A Ga atom (bonded to 4 O; 3.95 Å from the defect) at an O vacancy (charge 0; the missing O was bonded to 1 Ga and 2 Zn; nearest metals Ga at 1.5 Å, Zn at 1.6 Å, Zn at 2.5 Å, Ga at 3.2 Å and Ga at 3.5 Å) in gallium zinc oxide (amorphous, 5 Ga per 1 Zn) was studied in HSE06 on r2SCAN geometries (remark: such values missed their lab check; a learned potential made the glass; the sign means little, as η is near 1), where its gallium-71 quadrupolar coupling C_Q equals 13.3 MHz.

Within HSE06 on r2SCAN geometries, a Ga atom (bonded to 4 O at 1.81 to 1.89 Å) in indium gallium oxide (amorphous, 1 In per 5 Ga) (no defects, quench #8) (remark: such values missed their lab check; a learned potential made the glass) is found to have a gallium-71 quadrupolar coupling C_Q of 14.0 MHz.

A Ga atom (bonded to 4 O; 2.64 Å from the defect) at interstitial H (charge -1; as a hydroxyl; nearest metals Ga at 2.4 Å, Ga at 2.6 Å, Ga at 2.6 Å, Ga at 2.7 Å and Ga at 2.8 Å) in Ga2O3 with an amorphous structure was studied in LAK on r2SCAN geometries (remark: such values missed their lab check; a learned potential made the glass; metals trap two of the electrons; includes a lasting rearrangement of the glass), where its gallium-71 quadrupolar coupling C_Q equals -8.1 MHz.

A Ga atom (bonded to 5 O; 2.27 Å from the defect) at interstitial H (charge -1; as a hydroxyl; nearest metals Ga at 2.3 Å, Ga at 2.4 Å, Ga at 2.6 Å, Ga at 2.7 Å and Ga at 2.8 Å) in amorphous In-Ga-Zn oxide (In:Ga:Zn = 1:4:1) was studied in HSE06 on r2SCAN geometries (remark: such values missed their lab check; a learned potential made the glass; metals trap two of the electrons, and in HSE06 such forms are almost never as stable as charge +1; includes a lasting rearrangement of the glass), where its gallium-71 quadrupolar coupling C_Q equals -18.4 MHz.